Calculations on the (O(C)–Hᵢ) defect complex in 4H-SiC (4H structure, charge state +1, at the carbon site coordinated by 4 silicon atoms at 1.88 to 1.90 Å) with r2SCAN meta-GGA (remark: such values missed their lab check) yield an initial-state C 1s binding-energy shift from the perfect crystal (mean over 2 atoms 2.7 Å from the defect's centre) of 0.60 eV, an initial-state C 1s binding-energy shift from the perfect crystal (mean over 2 atoms 3.0 Å from the defect's centre, the 3rd highest in value of 3 sorts there) of 0.25 eV, an initial-state C 1s binding-energy shift from the perfect crystal (one atom 3.0 Å from the defect's centre, the 2nd highest in value of 3 sorts there) of 0.40 eV, an initial-state C 1s binding-energy shift from the perfect crystal (one atom 3.0 Å from the defect's centre, the highest in value of 3 sorts there) of 0.71 eV, an initial-state C 1s binding-energy shift from the perfect crystal (one atom 3.1 Å from the defect's centre) of 0.76 eV and an initial-state C 1s binding-energy shift from the perfect crystal (one atom 3.2 Å from the defect's centre, the lower in value of 2 sorts there) of 0.43 eV.